Simulation summary

crystal, symmetry, case, theory, remark, result
MoCl₃* → MoCl₂* + Cl* on Mo(111), -, -, harmonic transition-state theory on optB88-vdW//rev-vdW-DF2, the same calculation in rev-vdW-DF2 missed its lab check on barriers, "200 °C forward rate constant, log10(k/s⁻¹) 10.5; 300 °C forward rate constant, log10(k/s⁻¹) 10.9; 400 °C forward rate constant, log10(k/s⁻¹) 11.2; lg(k_rev/s⁻¹) at 300 °C, site-normalised, unit coverages 8.8"
amorphous indium gallium oxide with an atomic In:Ga ratio of 3:1, -, "O atom (neighbours In at 2.04 Å (which has 4 O), In at 2.06 Å (5 O), In at 2.09 Å (5 O); 2.54 Å from the defect) at an O vacancy (charge 0; the missing O was bonded to 2 In and 1 Ga; nearest metals Ga at 1.6 Å, In at 2.2 Å, In at 2.6 Å, Ga at 3.0 Å and In at 3.6 Å)", r2SCAN ΔSCF, not checked against measurements; a learned potential made the glass, "O 1s chemical shift in binding energy, referenced to the average of all O sites in the defect-free film 0.10 eV"
"dehydrated a-SiO₂ (1.4 free OH nm⁻², strained and exposed Si)", -, "Mo(CO)6 adsorbed, slab cell with a surface area of 1.45 nm²", transition-state theory on r2SCAN+rVV10, not checked against measurements; one patch of a glass that a learned potential made; the slab has a lower form, "Arrhenius activation energy of molecular desorption at 250 °C 0.56 eV; log10 of the pre-exponential for desorption of the adsorbed molecule without reaction, in s⁻¹, at 250 °C 17.2; lg(k_des/s⁻¹), molecular desorption, T = 150 °C 10.5; lg(k_des/s⁻¹), molecular desorption, T = 250 °C 11.8; lg(k_des/s⁻¹), molecular desorption, T = 350 °C 12.7"
gaseous SeCl3⁺, -, "singlet, cation of: selenium trichloride", ωB97X-D3(BJ), -, mode 1 harmonic frequency (6 modes sorted low to high) 171 1/cm; mode 2 harmonic frequency (6 modes sorted low to high) 172 1/cm; mode 3 harmonic frequency (6 modes sorted low to high) 215 1/cm; mode 4 harmonic frequency (6 modes sorted low to high) 468 1/cm; mode 5 harmonic frequency (6 modes sorted low to high) 468 1/cm; mode 6 harmonic frequency (6 modes sorted low to high) 476 1/cm
amorphous Al2O3 with 7.2 OH per nm², -, "surface O atom (bonded to 3 Al; accepting an H bond from O; 2.9 Å below the adsorbate-free surface's top heavy atom) beside intact adsorbed AlHMe2, coverage 0.90 per nm²", PBEsol ΔSCF on r2SCAN+rVV10 geometries, "its lab check passed, but had no case like this; one small patch, and a learned potential made the glass; the surface is metastable, as it has a lower form; a bond of the surface opens", oxygen 1s ionisation energy referred to the adsorbate-free surface's vacuum level after calibration against a single measured line 535.96 eV; O 1s binding energy shift relative to the substrate peak -0.08 eV
Ru, -, "Mn–vacancy pair moving on the Ru sublattice, path: the lowest for long-range travel", GGA-PBEsol, a rival form or path lies close; it may have changed its form; this method missed its lab check, Em at -2% biaxial (001) in-plane strain 2.137 eV; Em at +2% biaxial (001) in-plane strain 1.894 eV
amorphous HfO₂ surface bearing 6.7 OH groups per nm², -, "reaction [C4H9S]* + HfI4 → I* + [C4H9S]HfI3 at a full inhibitor layer of butanethiol (bound by BuSH + OH* → C4H9S* + H2O; 3.3 per nm²), slab cell with a surface area of 1.19 nm²", r2SCAN+rVV10, "not checked against measurements; from a constrained structure, not a true saddle; one patch of a glass that a learned potential made", TS energy relative to separated reactants -0.55 eV; barrier height measured from the adsorbed state 0.68 eV
monoclinic Ga₂O₃, -, "Sb at the Ga position, ground-state configuration in each charge state", HSE, not checked against measurements, "minimum principal component of the elastic dipole tensor for q = 0 (positive = expansive) 14.7 eV; median of the three elastic dipole tensor eigenvalues for the defect with charge 0 (positive when the crystal tends to expand) 18.1 eV; highest principal component of the elastic dipole tensor, P_max (charge state 0, positive for expansion of the host) 19.2 eV"
an isolated pair of neutral La and Pt atoms, -, "lowest electronic state found, the interaction energy over the bare nuclei's repulsion", scalar-relativistic r2SCAN, not checked against measurements, ratio of the interatomic potential to the unscreened nuclear Coulomb repulsion at 0.9 Å 0.00753; ratio of the interatomic potential to the unscreened nuclear Coulomb repulsion at 1 Å 0.00513; ratio of the interatomic potential to the unscreened nuclear Coulomb repulsion at 1.1 Å 0.00346
"a-SiOC (9 at.% C, H-free, Si₄₂C₁₀O₆₄ supercell)", -, "reaction Si-O + HCl → Si-Cl + H-O of one molecule with one Si-O bond, attack on Si bonded to 3 O and 1 C, cleaving one 1.7 Å bond to O that bridges 2 Si at 125°, site chosen for low TS energy", r2SCAN+rVV10, this method missed its lab check on reaction energies; the glass is a bond-switching model, reaction energy relative to the gas-phase molecule and the pristine glass (negative = exothermic) -1.00 eV
otherwise hydrogen-covered silicon (110) face, -, "band of the rock of GeH3 bonded to Ge (2 modes per cell) at the reacting site before the step GeH3* → GeH* + H2(g) (at two bonded surface atoms (Ge-GeH3 and Ge-H)), A_cell = 1.3 nm²", GGA-PBEsol, not checked against measurements, "infrared intensity I⊥ (per cell, field perpendicular to the surface plane) 1.5 km/mol"
HfO₂ in the tetragonal P42/nmc phase with 37.5% cerium substitution on the cation sublattice, -, "cell and ions relaxed to zero stress, single Hf₂₀Ce₁₂O₆₄ SQS cell", HSE06 on r2SCAN+rVV10 geometries, "the same calculation in r2SCAN+rVV10 missed its lab check; the polar phase is strongly distorted; the tetragonal cell is distorted, and is tetragonal only on average", energy relative to the polar orthorhombic Pca2_1 phase -6.5 meV per formula unit
isolated Cr⁰–Re⁰ atom pair, -, "lowest-lying state found, measured from the free-atom dissociation limit", scalar-relativistic LDA, not checked against measurements, pair potential V(r) at r = 0.3 Å 9936.2 eV; pair potential V(r) at r = 0.35 Å 6610.1 eV; pair potential V(r) at r = 0.4 Å 4489.0 eV; pair potential V(r) at r = 0.45 Å 3126.1 eV; pair potential V(r) at r = 0.5 Å 2237.2 eV; pair potential V(r) at r = 0.6 Å 1211.7 eV
bare TiN(100) slab, -, "MoF6 adsorbed on a full inhibitor layer of acetic acid (bound by AcOH → C2H3O2* + ½ H2; 5.6 per nm²), slab cell with a surface area of 1.78 nm²", transition-state theory on rev-vdW-DF2//r2SCAN+rVV10, "not checked against measurements; each molecule is taken to wait as the bound ion; its electronic state is in doubt; the adsorbed precursor is ionized, so this holds only at about one per cell; with estimated vibrations", "Arrhenius activation energy of molecular desorption at 400 °C 1.26 eV; lg(k_des/s⁻¹), molecular desorption, T = 250 °C 3.1; lg(k_des/s⁻¹), molecular desorption, T = 400 °C 5.9; lg(k_des/s⁻¹), molecular desorption, T = 550 °C 7.6"
MgO, -, "Mg vacancy, q = +1, S = 3/2, approximately C_2v symmetry", HSE, "HSE06, which gave the structure, may spread the hole too far", total magnesium spin population -0.06 electrons; total oxygen spin population 3.06 electrons
isolated Hf⁰–Pb⁰ atom pair, -, "lowest-lying state found, measured from the free-atom dissociation limit", scalar-relativistic MP2, "not checked against measurements; lacks spin-orbit coupling, which matters here", pair potential V(r) at r = 1.2 Å 140.8 eV; pair potential V(r) at r = 1.3 Å 93.47 eV; pair potential V(r) at r = 1.4 Å 62.13 eV; pair potential V(r) at r = 1.5 Å 41.03 eV; pair potential V(r) at r = 1.6 Å 26.69 eV; pair potential V(r) at r = 1.8 Å 10.16 eV
LiPtGa₂, Fm-3m, "monocrystalline with (111) top facet, current flow in the plane of that facet and normal to [10-1], zero surface specularity", r2SCAN + a Boltzmann size-effect model, not checked against measurements; its bulk resistivity comes from a calculation that missed its lab check, "ρ(295 K) of a square wire, w = h = 5 nm 31.9 uOhm cm; ρ(295 K) of a square wire, w = h = 10 nm 21.0 uOhm cm; ρ(295 K) of a square wire, w = h = 20 nm 15.6 uOhm cm"
low-density a-InGaZnO₄ model with ρ = 5.24 g·cm⁻³, -, "O atom (neighbours Ga at 1.87 Å (which has 4 O), In at 2.02 Å (4 O), Zn at 2.17 Å (4 O); 1.84 Å from the defect) at an O vacancy (charge +2; the missing O was bonded to 1 In, 2 Ga and 1 Zn; nearest metals Ga at 1.9 Å, Ga at 2.0 Å, Zn at 2.1 Å, In at 2.5 Å and Zn at 3.7 Å)", r2SCAN with a full core hole, such values missed their lab check; a learned potential made the glass; includes a lasting rearrangement of the glass, "ΔE_onset (O K-edge XAS, relative to the same atom without the defect) 0.02 eV; change in oxygen K-edge X-ray absorption centroid energy from that of the same atom without the defect -0.26 eV"
isolated Li⁰–Cd⁰ atom pair, -, "lowest-lying state found, measured from the free-atom dissociation limit", scalar-relativistic r2SCAN, not checked against measurements, pair potential V(r) at r = 1.4 Å 7.408 eV; pair potential V(r) at r = 1.5 Å 5.362 eV; pair potential V(r) at r = 1.6 Å 3.909 eV; pair potential V(r) at r = 1.8 Å 2.108 eV; pair potential V(r) at r = 2 Å 1.010 eV; pair potential V(r) at r = 2.2 Å 0.353 eV
β-Si3N4, P63/m, "P on Si's site, net spin 1 μB at charge 0 and 0 μB at charge -1, in a metastable form at charge 0", HISS + one-dimensional multiphonon theory with HSE06 coupling, "one charge is never the lowest (negative U); it has rearranged away from the named sites; one vibration describes it poorly; from an extrapolated curve; other routes probably dominate; such values missed their lab check badly, and real capture can be far faster", direct MPE hole capture cross section at room temperature (initial charge -1) 1.1e-18 cm²
cubic In₂O₃, -, "Sc at the In position, charge +1, spin 1/2, on the In site with 6 O at a mean 2.19 Å, about C1 symmetry, nucleus: In with 6 O at 2.14 to 2.35 Å, 2.35 Å from the atom with the most spin, mean of 2 alike", HSE, the isotropic part lacks core polarization, Fermi contact hyperfine parameter a of ¹¹⁵In -47.1 MHz; ¹¹⁵In anisotropic HF coupling A_aniso (A∥ = A_iso + 2A_aniso) 1.13 MHz
a single W adatom on bare AlN(10-10), -, -, r2SCAN+rVV10, -, "distance to the closest N atom at the energetically most favorable site 2.07 angstrom; Δz from the clean surface's topmost atom, at the most stable binding site 1.47 angstrom; net Bader charge at the lowest-energy adsorption site 0.04 e; adatom spin moment magnitude (Hirshfeld) at the preferred adsorption site 2.04 μ_B"
Al_Zn + H near the interface of amorphous Al₂O₃ on amorphous InGaZn₄O₇, -, "depth in a-InGaZn₄O₇ = 2.3 Å, relative to interface 1", HSE, one site in one model; not checked against measurements, "binding energy of H relative to interstitial H at 6.9 Å into the amorphous InGaZn₄O₇, positive for bound, EF at the a-InGaZn₄O₇ VBM -0.40 eV; binding energy (positive if bound) relative to interstitial H 6.9 Å into the amorphous InGaZn₄O₇, Fermi level at mid-gap of amorphous InGaZn₄O₇ -0.40 eV; H binding energy relative to interstitial H 6.9 Å into a-InGaZn₄O₇, positive if bound, EF at the CBM of a-InGaZn₄O₇ -0.40 eV"
decomposition of chemisorbed or physisorbed SiF₂I₂ to surface-bound SiFI₂ and F on Ni/Si-terminated NiSi(111), -, -, rev-vdW-DF2, not checked against measurements, reaction energy for separately adsorbed reactants and products -1.45 eV
"H₃PO₄-assisted Si(NHSiH₃)₂(NH₂)-NHSiH₃ + H2O reaction (aqueous Si–N cleavage, silicon nitride cluster model)", -, "associative pathway, 3 additional explicit waters, etchant concentration 1 mol/L", ωB97M-V/SMD//B3LYP-D4, "this method missed its lab check; probably overstates the barrier, as another protonated group would leave first; another path, with a much lower barrier, may be taken instead; ωB97M-V's Si-N barriers are far below those from measured etch rates", "ΔG‡ at 25 °C (maximum rise in G from the reactants or any prior on- or off-path minimum) 52.1 kJ/mol; log10 of the per-bond transition state theory rate in s⁻¹ at 25 °C in 1 M etchant 3.7; log10 k_Eyring (second order, per bond, k in L mol⁻¹ s⁻¹, dilute limit, 25 °C) 7.1"
3C-SiC, F-43m, "C self-interstitial, 3C polytype, charge 0, spin 1, about D2d symmetry, nucleus: Si with 4 C at 1.88 to 1.90 Å, 3.05 Å from the atom with the most spin, mean of 4 alike", PBEsol on HSE06 geometries, not a gapped ground state in this method; the isotropic part lacks core polarization, ²⁹Si Fermi contact term -4.20 MHz; A_dip(²⁹Si) (A∥ = A_iso + 2A_dip) -0.33 MHz
Si-N cleavage reaction in the SiN_x wet etch by aqueous H₃PO₄ (model cluster Si(NH₂)₂F-NHSiH₃), -, "associative pathway, 4 additional explicit waters, etchant concentration 1 mol/L", r2SCAN-D4/SMD//B3LYP-D4, "this method missed its lab check; in ωB97M-V/SMD it lies below a neighboring minimum, so is no barrier from that side", Gibbs free energy of the fourth transition state (H transfer) relative to the separated reactants at 25 °C -71.8 kJ/mol
gaseous Pt(CO)2(PH3), -, name: dicarbonyl(phosphine)platinum, binary-encounter-Bethe (BEB) theory on Hartree-Fock orbitals with an ωB97M-V threshold, not checked against measurements; Hartree-Fock's electronic state may differ from DFT's, 10 eV total electron ionisation (EI) cross-section 0.291 Å²; 12 eV total electron ionisation (EI) cross-section 1.04 Å²; 15 eV total electron ionisation (EI) cross-section 2.44 Å²; 20 eV total electron ionisation (EI) cross-section 5.37 Å²; 30 eV total electron ionisation (EI) cross-section 10.2 Å²; 50 eV total electron ionisation (EI) cross-section 14.4 Å²
vacant O site near the interface of (001)-oriented monoclinic HfO₂ on amorphous SiO₂, -, "2.5 Å into the monoclinic HfO2 from interface 1, total charge +2, reaction: H in the O vacancy + H on a nearby anion → the vacancy + H2", HISS + transition-state theory with a kT/h prefactor, one path at one site in one model; not checked against measurements, "log10(k_forward [s⁻¹]), ZPE included, at 125 °C -1.7; log10(k_forward [s⁻¹]), ZPE included, at 400 °C 4.5; decadic logarithm of the ZPVE-corrected rate constant of the reverse reaction in s⁻¹ at 125 °C 4.5; decadic logarithm of the ZPVE-corrected rate constant of the reverse reaction in s⁻¹ at 400 °C 8.1"
electron-impact cracking of AsF₂Cl gas to AsFCl⁺ + F + 2e⁻, -, -, CCSD(T)//ωB97X-D3(BJ), not checked against measurements, thermodynamic threshold energy at 0 K 13.58 eV
an O vacancy holding one H in amorphous In-Ga-Zn oxide (In:Ga:Zn = 1:1:2), -, "mean over 4 sites with 2 In + 2 Zn around the site, Fermi level at the conduction band minimum, against ½O2 and ½H2", HSE, "a learned potential made the glass; not checked against measurements; some of its traps are shallow in r2SCAN, and may ionise in a larger cell", "E_form, charge state -1 4.33 eV"
amorphous TiO2 with 4.1 OH per nm², -, "bis(cyclopentadienyl)dimethylhafnium adsorbed, 1.46 nm² cell", HSE06-D3(BJ)//r2SCAN+rVV10, not checked against measurements; one patch of a glass that a learned potential made, "adsorption energy for molecular (undissociated) adsorption, negative if favourable -1.37 eV"